DFT results

V2O5(001) [P2_1/m] on top of SnF3(111) [Fm-3m] by r2SCAN+rVV10 → work of separation (WoS) 0.137 J/m^2, shortest interatomic distance across the interface 2.66 angstrom, dipole potential step across the interface 0.167 eV
SiGe(110) [F-43m] on top of AlAs(110) [F-43m] by r2SCAN+rVV10 → work of separation (WoS) 2.30 J/m^2, shortest interatomic distance across the interface 2.40 angstrom, dipole potential step across the interface 0.424 eV